Simulation summary

At the DFT-LDA level, ML CuInP2S6 (CuInP2S6 prototype) (polar mode amplitude set to zero at the polar-phase cell parameters, biaxial strain -4%) (remark: not checked against measurements) shows a relative energy (polar phase taken as zero) of 57.18 meV per 10-atom cell.
According to DFT-LDA, a CuInP2S6-type monolayer of CuInP2Se6 (in a form with no polar shift, on its own relaxed lattice) (remark: not checked against measurements) has a relative energy (polar phase taken as zero) of 45.78 meV per 10-atom cell.